{"compound": "Br4Cs2Fr3H", "space_group": "C2/m, #12", "method": "PBEsol", "Debye temperature derived from elastic moduli [K]": 102.4}
{"compound": "AuCs2CuI6", "space_group": "I4/mmm, #139", "method": "PBEsol", "enthalpy of formation [eV per atom]": -0.90}